Computed values

the CoCl₂ adsorbate on the CoSi(100) slab with mixed Co–Si termination and a pre-existing H adlayer of 15.4 atoms/nm² (1.17 nm² cell) was studied in rev-vdW-DF2 (remark: this method missed its lab check on clean surfaces), where its adsorption energy (negative values indicate binding) equals -2.91 eV and its change in E_ads with respect to the pristine surface (positive = less strongly bound) equals 1.06 eV. Rh(Me-amd)(CO)2 adsorbed on Rh(111) precovered with 23.5 B per nm² (1.57 nm² cell, Me-amd: N,N'-dimethylacetamidinate) was studied in RPBE//rev-vdW-DF2 (remark: the same calculation in rev-vdW-DF2 missed its lab check on clean surfaces; the surface itself rearranges; an adsorbed state may be short-lived; the layer has a lower arrangement that the search missed; the search may have missed a lower arrangement of the layer), where its adsorption energy (negative values indicate binding) equals 0.08 eV. Within HSE06-D3//r2SCAN+rVV10, C₂H₆ on unpassivated GaAs(110) (coverage 0.74 per nm², intact) (remark: the same calculation in r2SCAN+rVV10 missed its lab check) is found to have an E_ads (negative for stable adsorption) of -0.34 eV. Within RPBE-D3//r2SCAN+rVV10, AsH3 adsorbed on fluorinated bixbyite Y2O3(111), with 3.1 bridging F per nm² (coverage 0.52 per nm², intact) (remark: not checked against measurements) is found to have an E_ads (negative for stable adsorption) of -0.50 eV. Within RPBE//rev-vdW-DF2, Ru(dmpd)2 adsorbed on Ru(0001) precovered with 10.1 H per nm² (1.59 nm² cell, dmpd: 2,4-dimethylpentadienyl) (remark: the same calculation in rev-vdW-DF2 missed its lab check on clean surfaces; the search may have missed a lower arrangement of the layer) is found to have an adsorption energy (negative values indicate binding) of 1.24 eV and a change in E_ads with respect to the pristine surface (positive = less strongly bound) of 0.28 eV. Within RPBE//rev-vdW-DF2, SiH₃N(C(CH₃)(NCH(CH₃)₂))(CH(CH₃)₂)(ads) on CoSi₂(110) with Co/Si surface termination (remark: the same calculation in rev-vdW-DF2 missed its lab check; a lower, chelated state may have been missed; some starts fell apart, so it may be short-lived) is found to have an adsorption energy (negative values indicate binding) of 1.52 eV. Within RPBE//rev-vdW-DF2, Al(C₂H₅)₃ coadsorbed with a pre-existing Cp adlayer (2.5 per nm²) on Al/Sc-terminated Al₃Sc(111) (2.03 nm² cell) (remark: the same calculation in rev-vdW-DF2 missed its lab check on clean surfaces; the surface itself rearranges) is found to have an adsorption energy (negative values indicate binding) of 0.71 eV. Within rev-vdW-DF2//r2SCAN+rVV10, CH₄ on beta-Si₃N₄ (101̄0) having 4.5 NH₂/nm² plus 4.5 NH/nm² (coverage 0.76 per nm², intact) (remark: not checked against measurements) is found to have an E_ads (negative for stable adsorption) of -0.19 eV. Sn(NMe2)4 adsorbed on Si(111), with one Cl on each top Si atom (coverage 0.87 per nm², intact) was studied in rev-vdW-DF2//r2SCAN+rVV10 (remark: not checked against measurements), where its E_ads (negative for stable adsorption) equals -0.55 eV. Ti(NMe2)4 adsorbed on hydroxylated rutile SnO2(110), with 4.7 terminal OH and 4.7 bridging OH per nm² (coverage 0.78 per nm², intact) was studied in rev-vdW-DF2//r2SCAN+rVV10 (remark: not checked against measurements; the gap nearly closes, so it's sensitive to the cell and method; depends on the slab's thickness; at best metastable, as a reacted form is lower in r2SCAN+rVV10), where its E_ads (negative for stable adsorption) equals -0.81 eV. TaCl₅* on Al-terminated Al₃Ta(110) precovered by CH₃* at 7.2 nm⁻² (1.4 nm² cell) was studied in r2SCAN+rVV10//rev-vdW-DF2 (remark: the same calculation in rev-vdW-DF2 missed its lab check on clean surfaces; an adsorbed state may be short-lived; the layer has a lower arrangement that the search missed), where its adsorption energy (negative values indicate binding) equals -0.64 eV. Within ωB97M-V//r2SCAN+rVV10, GaEt3 adsorbed on amorphous Al2O3 with 7.2 F per nm² (coverage 0.90 per nm², intact) (remark: not checked against measurements; one small patch, and a learned potential made the glass; the surface is metastable, as it has a lower form; a bond of the surface opens) is found to have an E_ads (negative for stable adsorption) of -1.13 eV. Within rev-vdW-DF2, Cu(dmap)2 adsorbed on Al-terminated θ-CuAl2(001) precovered with 10.9 O per nm² (1.83 nm² cell, dmap: 1-dimethylamino-2-propoxide) (remark: this method missed its lab check on clean surfaces; the surface itself rearranges; the layer rearranges into a higher form than its reference, and a lower one may exist; an adsorbed state may be short-lived; it may split as it lands; the layer has a lower arrangement that the search missed) is found to have an adsorption energy (negative values indicate binding) of -3.76 eV. Within optB88-vdW//rev-vdW-DF2, SiH₂I₂* on Si-terminated NiSi₂(111) precovered by CH₂CHCH₂* at 5.2 nm⁻² (1.15 nm² cell) (remark: the same calculation in rev-vdW-DF2 missed its lab check on clean surfaces; the surface itself rearranges; the layer has a lower arrangement that the search missed; the search may have missed a lower arrangement of the layer) is found to have an adsorption energy (negative values indicate binding) of -0.72 eV and a change in E_ads with respect to the pristine surface (positive = less strongly bound) of -0.07 eV. Within optB88-vdW//rev-vdW-DF2, PF₃/NiSi(010) (Ni/Si-terminated, axis convention b < a < c) (remark: the same calculation in rev-vdW-DF2 missed its lab check) is found to have an adsorption energy (negative values indicate binding) of -1.04 eV and a formation energy (gas-phase references: HF, PH₃, H₂) of -2.58 eV. SiHCl3 adsorbed on bare hexagonal La2O3(0001) (coverage 0.83 per nm², intact) was studied in rev-vdW-DF2//r2SCAN+rVV10 (remark: not checked against measurements; at best metastable, as a reacted form is lower in r2SCAN+rVV10), where its E_ads (negative for stable adsorption) equals -1.29 eV.